Calculated properties

Hf3TiS8 in P-3m1, atomically thin sheet, 2 layers by LDA → EA 5.83 eV
MoGeSi in I4mm by LDA → formation energy -0.39 eV per atom
Sn3Ge7 in Cm, neutral germanium-site vacancy (site 2 of 7), 30-atom cell by LDA → density of states within about 0.4 eV of the Fermi energy 0.246 states/eV per atom
MoAlB MAB phase in Cmcm, (001) surface, 7.7 Å film by PBEsol → work function φ 4.43 eV
rock-salt lead selenide (001), 12.2 Å film by LDA → EA 3.88 eV [expt.: PbSe (Fm-3m): electron affinity 4.2 eV]
NbWMoSi6 in Fmm2, neutral silicon-site vacancy (next to 1 Mo, 1 Nb, 5 Si and 3 W), 27-atom cell by rSCAN → density of states within about 0.4 eV of the Fermi energy 0.359 states/eV per atom
LaCd, (110)-oriented film, about 11 Å thick, with Mg for the outermost Cd by PBEsol → work function φ 2.97 eV
Ga2AsSb, (11-20)-oriented film, about 8 Å thick ({110} on the underlying cubic axes), with P for the outermost As by HSEsol → computed E_gap 1.35 eV
Heusler LiAg2Sn in Fm-3m, (110) surface, 6.9 Å film by PET-OMAD-S (machine-learned potential) → surface energy 0.72 J m⁻²
MgCd3S4 in Amm2 by HSE06@PBE → computed maximum gap around the Fermi energy 2.367 eV, computed gap between the highest occupied and lowest unoccupied levels 2.367 eV
aluminum nitride by PBEsol → cell length a 3.114 angstrom, c 4.984 angstrom, density 3.253 g/cm³, average nearest-neighbor distance ⟨d_NN⟩ 1.891 angstrom, minimum interatomic distance 1.891 angstrom [expt.: a = 3.111, c = 4.978 Å (wurtzite, bulk macrocrystals), density 3.26 g/cm³ (point group 6mm)]
MgZn3O4 (010) in Cm, 8.1 Å film by PBEsol → EA 4.19 eV
Ga4AlP2As3 in R3m by PBE (remark: doubtful: it includes the strain energy of another functional's geometry) → formation energy -0.38 eV per atom
indium monotelluride in R3m, atomically thin sheet, 3 layers by PET-MAD-S 1.6+D3(BJ) (machine-learned potential) → cleavage energy E_cl 0.30 J m⁻²
CrWB2 in Amm2, (010) surface, 4.5 Å film by rVV10 (remark: doubtful) → density of states within about 0.2 eV of the Fermi energy 0.896 states/eV per atom
GaAlO3 (10-11) in R-3, 4.0 Å film by PBEsol → EA 3.61 eV